First-principles data

HfO2/SiO2 gate stack on Si0.75Ge0.25(001) biaxially strained to Si, added P atom (bonded to 1 Si at 2.33 Å and 2 Ge at 2.35 Å; 0.5 Å into the Si0.75Ge0.25 from the Si0.75Ge0.25/SiO2 interface at the channel's lower face) at a Si dangling bond (backed by two Ge and one Si) with P in place of the Si (charge 0; 0.5 Å into the Si0.75Ge0.25 from the Si0.75Ge0.25/SiO2 interface at the channel's lower face) in a stack; PBEsol ΔSCF on HSE06 geometries (remark: atoms' shifts narrowly missed their lab check; one small model of the interface; the alloy is an ordered stand-in); phosphorus 2p3/2 core-electron binding energy (ref. Si0.75Ge0.25 VBM, single-line experimental calibration): 128.86 eV
bare InP(110), surface P atom (bonded to 3 In, and to F of the adsorbate; 0.5 Å below the adsorbate-free surface's top heavy atom) beside reacted SF6 (split into F3S (with no bond to the surface), 2 × F (on In) and F (on P)), coverage 0.68 per nm²; PBEsol ΔSCF on r2SCAN+rVV10 geometries (remark: its lab check passed, but had no case like this; other products may be lower); binding energy E_b of the phosphorus 2p3/2 level with respect to the vacuum level of the surface without adsorbates (calibrated to one measured line): 135.22 eV; P 2p3/2 CLS relative to the substrate component: 1.71 eV